Computed values

Na₂MgMn₂O₆ in R3̄, rhombohedral / r²SCAN+U / hole mass (in the ab plane): 8.7 m_e / hole mass (along c): 17 m_e